HfZrN2 (P-6m2) (initial space group P-6m2) was studied in r2SCAN, where its lattice parameter along the a axis equals 3.160 angstrom, its unit cell dimension c equals 5.454 angstrom, its volumetric mass density equals 10.49 g cm⁻³, its mean nearest-neighbour distance equals 2.269 angstrom and its shortest Zr–X distance (X any atom) equals 2.294 angstrom.
Within rev-vdW-DF2, V2MoS8 (Cmm2) (pressurized to 0.5 GPa) is found to have a density of states within about 0.4 eV of the Fermi energy of 0.374 states/eV per atom.
Within MACE-MPA-0 (machine-learned potential), Fe3GaCd2 (P4/mmm) (remark: without LO-TO splitting) is found to have a top zone-centre optical mode of 224 cm-1.
H2Mn2O3 (P-3m1) (on the lattice of H2Zn2O3) was studied in r2SCAN+rVV10, where its largest local spin magnetic moment μ_spin equals 4.527 μ_B.
Within WC, Bi2FeAlO6 (P4/mmm) is found to have a density of states within about 0.2 eV of the Fermi energy of 0.364 states/eV per atom, a spin polarization P close to the Fermi level of -62.38 % and a largest local spin magnetic moment μ_spin of 3.493 μ_B.
alpha-nitrogen (Pa-3) (initial structure: P213) was studied in HSE06+D3 (remark: doubtful: two programs disagree under rev-vdW-DF2), where its lattice parameter along the a axis equals 5.546 angstrom. In the lab, it shows a = 5.661 Å (α, below -237.6 C).
C5H8N4O4 (Cc) (pressurized to 4 GPa) was studied in HSE06+D3(BJ), where its computed bandgap energy equals 4.68 eV.
Within r2SCAN, RuGe (C2/m) (on the lattice of CoGe) is found to have a density of states within about 0.2 eV of the Fermi energy of 0.671 states/eV per atom.
Within PBEsol, W4Se5O3 (Cm) is found to have a computed bandgap energy of 0.60 eV.
Sn3S4Te2 (P3m1) was studied in optB88-vdW, where its computed bandgap energy equals 0.00 eV.
AlB5N5P (P-6m2) was studied in HSE06, where its computed Eg^dir equals 1.883 eV.
Within HSE06, Pd2AlPb (P21/c) is found to have a computed bandgap energy of 0.00 eV.
MnNiSeS (Pmm2) was studied in r2SCAN+rVV10, where its cell volume per atom equals 17.1 Å³ per atom.
Within PET-OMat-S (machine-learned potential), InGa2 (I4/mmm) (+2% biaxial strain parallel to (001)) is found to have a strain energy per atom of 2.439 meV atom⁻¹ and an average in-plane stress (tensile positive) of 0.885 GPa.
Within vdW-DF-C09, HfZrTaSe6 (Cm) (on the lattice of HfZrTaS6) is found to have a computed bandgap energy of 0.00 eV.
Ta5Mo3 (P4/mmm) was studied in r2SCAN, where its cell volume per atom equals 17.0 Å³ per atom.